First-principles data

## monoclinic ScInN₂ (Cm)
DFT (PBE) results
remark: doubtful
hole mass (harmonic mean over directions): 0.649 m_e

## rhombohedral BiSr₃NaO₆ (R3̄c), uniaxial strain ε = +2.4% along [11̄00]
WC results
remark: doubtful
hole mass (harmonic mean over directions): 2.454 m_e

## Te2MoO9 (Cmmm)
DFT (PBEsol) results
remark: doubtful
hole mass (harmonic mean over directions): 1.556 m_e

## trigonal Ga₂SeS (P3m1)
PBE+D3(BJ) results
hole mass (harmonic mean over directions): 0.304 m_e

## Ge3SnTi2O9 (P4/mmm)
LAK results
hole mass (harmonic mean over directions): 1.374 m_e

## trigonal ScLaO₃ (P3m1)
DFT (LDA) results
hole mass (harmonic mean over directions): 1.858 m_e

## tetragonal BeLiAs (P4/nmm)
DFT (LDA) results
hole mass (harmonic mean over directions): 0.286 m_e

## Sn2S3Se (Pmc21), -1.2% uniaxial strain along [010]
PBE+D3(BJ) results
remark: doubtful
hole mass (harmonic mean over directions): 1.186 m_e